Computed values

Q: What does r2SCAN give for the vacancy-beryllium pair (V_N–Be_Al) in wurtzite AlN (P6₃mc, no. 186) (total magnetic moment 0 μB for q = +2 and 1 μB for q = +1) (remark: such energies were too low in their lab check)?
A: The vertical photoluminescence energy for electron capture at charge +2 is 2.67 eV and the optical ionization energy (vertical) for hole detrapping from charge +2 is 2.24 eV.

Q: What does r2SCAN give for the boron-gold pair (B_Si–Au_Si) in diamond cubic Si (Fd-3m, no. 227) (total magnetic moment 1 μB for q = +1 and 2 μB for q = 0) (remark: the spin is unsure; such energies were too low in their lab check)?
A: The vertical photoluminescence energy for electron capture at charge +1 is 0.61 eV, the vertical optical transition energy for electron ionization at q = 0 is 0.67 eV, the vertical luminescence energy for valence-band hole capture, initial defect charge 0 is 0.10 eV and the optical ionization energy (vertical) for hole detrapping from charge +1 is 0.17 eV.

Task: estimate the DD-r²SCAN result for the hydrogen-titanium pair (Hᵢ–Ti_Ga) in beta-Ga₂O₃ (C2/m, no. 12) (gallium site having 6 oxygen neighbours, mean distance 2.00 Å, excess of spin-up over spin-down worth 0 μB at charge +2 and 1 μB at charge +1, charge +1 relaxed to a metastable form) (remark: the pair isn't bound at some charges; such values missed their lab check).
Answer: vertical photoluminescence energy for electron capture at charge +2 0.73 eV and vertical optical transition energy for electron ionization at q = +1 3.01 eV

Q: What does r2SCAN give for a substitutional zinc impurity at the germanium site (Zn_Ge) in rutile GeO₂ (P4₂/mnm, no. 136) (total magnetic moment 1 μB for q = -1 and 0 μB for q = -2) (remark: such energies were too low in their lab check)?
A: The vertical photoluminescence energy for electron capture at charge -1 is 1.25 eV, the vertical optical transition energy for electron ionization at q = -2 is 2.44 eV, the vertical luminescence energy for valence-band hole capture, initial defect charge -2 is 0.07 eV and the optical ionization energy (vertical) for hole detrapping from charge -1 is 1.25 eV.

Task: estimate the HISS result for Na on Ca's site in CaF2 (Fm-3m) (net spin 1 μB at charge 0 and 0 μB at charge -1) (remark: such values missed their lab check).
Answer: vertical photoluminescence energy for electron capture at charge 0 5.20 eV and optical ionization energy (vertical) for hole detrapping from charge 0 5.40 eV

Task: estimate the HSE06 result for the magnesium-boron pair (Mg_Si–B_Si) in 4H-SiC (on two quasi-cubic Si lattice sites, total spin moment 2 μB in the +1 charge state and 3 μB in the 0 charge state) (remark: the spin is unsure; a lower electronic state was found; such energies were too low in their lab check).
Answer: vertical photoluminescence energy for electron capture at charge +1 0.69 eV and optical ionization energy (vertical) for hole detrapping from charge +1 2.45 eV

Task: estimate the HSE06 result for a substitutional vanadium impurity at the zirconium site in monoclinic ZrO₂ (P2₁/c, no. 14) (total magnetic moment 0 μB for q = +1 and 1 μB for q = 0) (remark: the host also self-traps holes; such energies were too low in their lab check).
Answer: vertical luminescence energy for valence-band hole capture, initial defect charge 0 0.74 eV and optical ionization energy (vertical) for hole detrapping from charge +1 3.06 eV

Q: What does HSE06 give for Pt on Al's site in alpha-Al2O3 (R-3c) (net spin 1 μB at charge -2 and 0 μB at charge -3) (remark: one charge is never the lowest (negative U); such energies were too low in their lab check)?
A: The vertical photoluminescence energy for electron capture at charge -2 is 0.43 eV, the vertical optical transition energy for electron ionization at q = -3 is 3.59 eV, the vertical luminescence energy for valence-band hole capture, initial defect charge -3 is 4.53 eV and the optical ionization energy (vertical) for hole detrapping from charge -2 is 7.69 eV.

Task: estimate the r2SCAN result for an oxygen-on-nitrogen antisite defect (O_N) in sinoite (Si₂N₂O) (spin-polarized, total moment 1 μB at charge state 0 and 0 μB at charge state -1, not the lowest-energy structure but a metastable one at charge state -1) (remark: one charge is never the lowest (negative U); such energies were too low in their lab check).
Answer: vertical photoluminescence energy for electron capture at charge 0 0.32 eV, vertical optical transition energy for electron ionization at q = -1 3.19 eV, vertical luminescence energy for valence-band hole capture, initial defect charge -1 2.44 eV and optical ionization energy (vertical) for hole detrapping from charge 0 5.31 eV

Q: What does DD-r²SCAN give for the vacancy-vacancy pair (V_O–V_O) in m-HfO₂ (O sites with 4 Hf ligands, mean bond length 2.20 Å, and 4 Hf ligands, mean bond length 2.20 Å, net spin moment 0 μB when the charge is 0 and 1 μB when it is -1, metastable geometry at charge 0) (remark: the host also self-traps holes; such values missed their lab check)?
A: The vertical luminescence energy for valence-band hole capture, initial defect charge -1 is 4.61 eV and the optical ionization energy (vertical) for hole detrapping from charge 0 is 6.07 eV.

Task: estimate the DD-r²SCAN result for a substitutional carbon impurity at the oxygen site (C_O) in bixbyite In₂O₃ (total magnetic moment 1 μB for q = +3 and 0 μB for q = +2) (remark: it has rearranged away from the named sites; a lower state was found; one charge is never the lowest (negative U); the host also self-traps holes; such values missed their lab check).
Answer: vertical luminescence energy for valence-band hole capture, initial defect charge +2 1.02 eV

Task: estimate the r2SCAN result for Cr on Ti's site in tetragonal SrTiO3 (I4/mcm) (net spin 2 μB at charge 0 and 3 μB at charge -1) (remark: depends on the cell's size; may include a distortion of the host itself; such energies were too low in their lab check).
Answer: vertical photoluminescence energy for electron capture at charge 0 0.40 eV, vertical optical transition energy for electron ionization at q = -1 2.17 eV, vertical luminescence energy for valence-band hole capture, initial defect charge -1 0.14 eV and optical ionization energy (vertical) for hole detrapping from charge 0 1.90 eV